DFT results

| compound | space group | case | method | result |
|---|---|---|---|---|
| PdSb2Sr2(001) | C2/m | outermost layer Sr, subsurface Sb | r2SCAN+rVV10 | outer atoms move out from slab middle (Sr) 0.01 Å |
| AlB2-type MgB2 | P6/mmm | (10-10) surface, ending in half a plane of Mg over B | r2SCAN meta-GGA | outer atoms move out from slab middle (Mg) 0.05 Å |
| rock-salt strontium monoselenide(110) | - | outermost layer half a layer of SrSe, subsurface SrSe | r2SCAN+rVV10 | outer atoms move out from slab middle (Sr) -0.21 Å; outer atoms move out from slab middle (Se) -0.04 Å |
| La3Au3Sb4 | I-43d | (110) surface, ending in half a plane of Sb over LaAu | r2SCAN+rVV10 | outer atoms move out from slab middle (Sb) 0.00 Å |
| AgAlMg2S4(001) | I-42m | outermost layer half a layer of Mg, subsurface 2 S | r2SCAN meta-GGA | outer atoms move out from slab middle (Mg) -1.92 Å |
| B6Na2O11Zn(110) | C2/c | outermost layer O, subsurface Na, O, B, BO and NaBO2 | r2SCAN meta-GGA | outer atoms move out from slab middle (O) -0.06 Å |
| O6Pt2Sr3(010) | C2/c | outermost layer half a layer of Pt, subsurface PtO4 | r2SCAN meta-GGA | outer atoms move out from slab middle (Pt) -0.53 Å |
| ε-Au3In(010) | - | outermost layer half a layer of AuIn, subsurface 2 Au | r2SCAN meta-GGA | outer atoms move out from slab middle (In) -0.18 Å; outer atoms move out from slab middle (Au) -0.30 Å |
| AgCd2InSe4(001) | I-42m | outermost layer half a layer of Cd, subsurface 2 Se | r2SCAN+rVV10 | outer atoms move out from slab middle (Cd) -1.40 Å |
| LiAsO3 | C2/c | (110) surface, ending in O over Li | r2SCAN meta-GGA | outer atoms move out from slab middle (O) 0.00 Å |
| Cl9Na2O2Pr4(10-1) | P21/m | outermost layer 2 Cl, subsurface Cl | r2SCAN meta-GGA | outer atoms move out from slab middle (Cl) 0.13 Å |
| Co2InZr2(110) | P4/mbm | outermost layer half a layer of In, subsurface Zr | r2SCAN meta-GGA | outer atoms move out from slab middle (In) -0.09 Å |
| CrO6PrTe(10-10) | P-31c | outermost layer Cr (out of CrTe), subsurface half a layer of O, half a layer of O, Te (out of CrTe) and Pr2O4 | r2SCAN+U | outer atoms move out from slab middle (Cr) -0.26 Å |
| orthorhombic monobasic potassium phosphate(100) | - | outermost layer O, subsurface HO | r2SCAN meta-GGA | outer atoms move out from slab middle (O) -0.06 Å |
| ilmenite-type ZnTiO3 | R-3 | (10-14) surface, ending in O over 2 O | r2SCAN meta-GGA | outer atoms move out from slab middle (O) -0.05 Å |
| iron monoaluminide(110) | P4/mmm | outermost layer FeAl, subsurface FeAl | r2SCAN meta-GGA | outer atoms move out from slab middle (Fe) -0.09 Å; outer atoms move out from slab middle (Al) 0.19 Å |
| thallous chloroplatinate(111) | Fm-3m | outermost layer TlCl3, subsurface Pt | r2SCAN+rVV10 | outer atoms move out from slab middle (Cl) 0.01 Å; outer atoms move out from slab middle (Tl) -0.26 Å |
| CuLaO8W2(100) | P-1 | outermost layer O, subsurface O and LaO | r2SCAN meta-GGA | outer atoms move out from slab middle (O) -0.02 Å |
| Cu2S5Sr2Zr(010) | C2/m | outermost layer Cu2S5Sr2Zr, subsurface Cu2S5Sr2Zr | r2SCAN meta-GGA | outer atoms move out from slab middle (Sr) -0.13 Å; outer atoms move out from slab middle (Cu) -0.42 Å; outer atoms move out from slab middle (Zr) -0.54 Å |
| BaMg2Ti2O7 | Imm2 | (100) surface, ending in BaMg2Ti2O7 over BaMg2Ti2O7 | r2SCAN meta-GGA | outer atoms move out from slab middle (Mg) 0.06 Å; outer atoms move out from slab middle (Ti) -0.16 Å; outer atoms move out from slab middle (Ba) 0.01 Å |
| Sr10Al4Si6O | Immm | (011) surface, ending in half a plane of SrO over Si | r2SCAN meta-GGA | outer atoms move out from slab middle (Sr) 0.05 Å; outer atoms move out from slab middle (O) -0.45 Å |
| half-Heusler MnRhSb(110) | - | outermost layer MnRhSb, subsurface MnRhSb | r2SCAN meta-GGA | outer atoms move out from slab middle (Mn) -0.08 Å; outer atoms move out from slab middle (Rh) -0.12 Å; outer atoms move out from slab middle (Sb) 0.04 Å |
| Sn2O(CN2) | Pccn | (100) surface, ending in half a plane of N over half a plane of C, Sn, half a plane of N and O | r2SCAN meta-GGA | outer atoms move out from slab middle (N) -0.61 Å |
| Sc6SiTe5 | C2/m | (131) surface, ending in Sc over Sc4SiTe5 | r2SCAN meta-GGA | outer atoms move out from slab middle (Sc) -0.60 Å |